First-principles data

chalcopyrite NaPN2 (I-42d) by DFT (r2SCAN) → ρ_calc 3.17 g/cm^3, energy above the lowest-energy combination of other phases -210 meV per atom, atomization energy per atom 4.31 eV per atom
rhombohedral ordered LaTe0.75S0.25 (R-3m) by r2SCAN+rVV10 → ρ_calc 6.40 g/cm^3, energy above the lowest-energy combination of other phases 16 meV per atom, atomization energy per atom 5.42 eV per atom, density of states at the Fermi level 0.55 per eV per atom
hedenbergite (CaFeSi2O6) by r2SCAN+U → ρ_calc 3.64 g/cm^3, energy above the lowest-energy combination of other phases -8 meV per atom; vs observed: density = 3.55 g/cm³ (hedenbergite (monoclinic pyroxene))
tetragonal Th5Ge4S (I4/m) by DFT (r2SCAN) → ρ_calc 8.96 g/cm^3, energy above the lowest-energy combination of other phases 1 meV per atom, atomization energy per atom 5.99 eV per atom, density of states at the Fermi level 0.43 per eV per atom
ilmenite-type ZnTiO3 (R-3) by r2SCAN+U+rVV10 → ρ_calc 5.23 g/cm^3, energy above the lowest-energy combination of other phases -1 meV per atom; vs observed: density = 5.12 g/cm³ (298 K)
monoclinic Na2ZnSiO4 (Pc) by r2SCAN+rVV10 → ρ_calc 3.43 g/cm^3, energy above the lowest-energy combination of other phases -18 meV per atom, atomization energy per atom 4.88 eV per atom; vs observed: density = 3.4 g/cm³ (single crystal)
orthorhombic SrCaPb (Pnma) by optB86b-vdW → ρ_calc 5.32 g/cm^3, energy above the lowest-energy combination of other phases -30 meV per atom
hexagonal NaNd3Te4 (P63/mmc) by r2SCAN+rVV10 → ρ_calc 6.15 g/cm^3, energy above the lowest-energy combination of other phases 26 meV per atom, density of states at the Fermi level 0.39 per eV per atom
cubic ordered GaAs0.75P0.25 (P-43m) by r2SCAN+rVV10 → ρ_calc 5.08 g/cm^3, energy above the lowest-energy combination of other phases 6 meV per atom, atomization energy per atom 3.56 eV per atom
orthorhombic Sr2W2N5 (Ima2) by hybrid DFT (HSE06) → ρ_calc 7.80 g/cm^3, energy above the lowest-energy combination of other phases 63 meV per atom
triclinic BiNiO(AsO4) (P-1) by DFT (r2SCAN) → ρ_calc 6.74 g/cm^3, energy above the lowest-energy combination of other phases -5 meV per atom, atomization energy per atom 4.37 eV per atom
monoclinic Zr5O2N5 (C2/m) by DFT (r2SCAN) → ρ_calc 6.45 g/cm^3, energy above the lowest-energy combination of other phases 58 meV per atom, atomization energy per atom 7.11 eV per atom, density of states at the Fermi level 0.09 per eV per atom
orthorhombic ZnV3O7 (Pnma) by DFT (r2SCAN) → ρ_calc 4.10 g/cm^3, energy above the lowest-energy combination of other phases 48 meV per atom, atomization energy per atom 5.63 eV per atom
cubic Li2IrIn (F-43m) by DFT (r2SCAN) → ρ_calc 8.67 g/cm^3, energy above the lowest-energy combination of other phases 36 meV per atom, atomization energy per atom 3.49 eV per atom, density of states at the Fermi level 0.29 per eV per atom
murdochite-type Mg6MnO8 by DFT (r2SCAN) → ρ_calc 3.73 g/cm^3, energy above the lowest-energy combination of other phases -13 meV per atom, atomization energy per atom 5.24 eV per atom
W2Si (I4/mcm) by DFT (r2SCAN) → ρ_calc 15.22 g/cm^3, energy above the lowest-energy combination of other phases 22 meV per atom, atomization energy per atom 7.01 eV per atom, density of states at the Fermi level 0.54 per eV per atom
IrSi2 (Fm-3m) by DFT (r2SCAN) → ρ_calc 9.02 g/cm^3, energy above the lowest-energy combination of other phases 58 meV per atom, atomization energy per atom 6.02 eV per atom, density of states at the Fermi level 0.31 per eV per atom
Ho2Al2Ge3 (C2/m) by DFT (r2SCAN) → ρ_calc 6.83 g/cm^3, energy above the lowest-energy combination of other phases 17 meV per atom, density of states at the Fermi level 0.54 per eV per atom
orthorhombic SnS (Cmcm) by r2SCAN+rVV10 → ρ_calc 4.38 g/cm^3, energy above the lowest-energy combination of other phases 235 meV per atom, atomization energy per atom 3.56 eV per atom, density of states at the Fermi level 0.10 per eV per atom; vs observed: SnS (Pnma): cohesive energy = 682 kJ/mol (heats of formation); SnS (herzenbergite, Pnma): density = 5.197 g/cm³ (calculated from cell, X-ray)
tetragonal Fe4Pt5 (I4/mmm) by DFT (r2SCAN) → ρ_calc 15.57 g/cm^3, energy above the lowest-energy combination of other phases 83 meV per atom, atomization energy per atom 5.48 eV per atom, density of states at the Fermi level 0.77 per eV per atom
francisite-type YCu3O2(SeO3)2Cl by r2SCAN+U → ρ_calc 4.78 g/cm^3, energy above the lowest-energy combination of other phases -20 meV per atom
orthorhombic N2S3O (P212121) by r2SCAN+rVV10 → ρ_calc 2.06 g/cm^3, energy above the lowest-energy combination of other phases 399 meV per atom, atomization energy per atom 3.49 eV per atom
cubic HfAu2Zn (Fm-3m) by DFT (r2SCAN) → ρ_calc 15.16 g/cm^3, energy above the lowest-energy combination of other phases 10 meV per atom, atomization energy per atom 4.13 eV per atom, density of states at the Fermi level 0.38 per eV per atom
orthorhombic Li10BaMg2 (Fmmm) by DFT (r2SCAN) → ρ_calc 1.29 g/cm^3, energy above the lowest-energy combination of other phases 26 meV per atom, atomization energy per atom 1.63 eV per atom, density of states at the Fermi level 0.53 per eV per atom